* Rb2Cu2TiS4 [P42/mcm], Sb substituting for Ti, 1 in 4: DFT-PBEsol (remark: doubtful) net magnetic moment of the simulation cell (spin only) 0.333 μ_B, maximum local spin moment 0.084 μ_B
* L12 Ni3Ge, Ru_Ge, 1 out of 8: DFT (LDA) (remark: doubtful: it includes the strain energy of another functional's geometry) energy of substitution 2.65 eV
* ZrTi3Fe2As3 (zirconium titanium iron arsenide) [Amm2]: DFT-r2SCAN magnetization M 0.46 μB per atom
* TaSeTe [P3m1]: DFT (LDA) density of states within about 0.2 eV of the Fermi energy 0.636 states/eV per atom, average band velocity magnitude at E_F 4.580 10⁵ m/s
* In3Ga2Al2As7 [P1], neutral In-on-Ga antisite (site 2 of 2), 28-atom cell, from the pure elements: r2SCAN+rVV10 ΔE_f 0.17 eV
* tavorite LiFeSO4F: DFT-r2SCAN maximum local spin moment 3.541 μ_B
* Ru2AlP (ruthenium aluminum phosphide) [Cmcm], (100) surface plane, 6.1 Å slab: DFT-HSE06 (remark: doubtful: it includes the strain energy of another functional's geometry) γ_surf 2.25 J/m2
* Fe4Ir, (110) film, about 9 Å thick ({310} on the underlying cubic axes), with Mo for the outermost Fe: PBEsol+DMFT largest local d moment surviving at long times in the paramagnet 2.022 μ_B, largest equal-time local magnetic moment of any d shell 2.481 μ_B